Simulation summary

According to DFT (PBEsol), the (001) face of Co2 Ni1 [I4_1/amd, #141] (15.5 Å thick film) has a work function of 4.79 eV.
According to HSE06 hybrid DFT, Zr6FeSb2 [P31m] has a density of states within about 0.4 eV of the Fermi energy of 0.679 states/eV per atom.
At the HISS level, ordered InP0.5As0.25Sb0.25 [P3m1, #156] shows a calculated energy gap between occupied and unoccupied states of 0.189 eV.
At the r2SCAN+D3(BJ) level, the (100) face of F1 Nb1 O3 Rb2 [I4mm, #107] (8.0 Å thick film) shows a γ_surf of 0.66 J/m².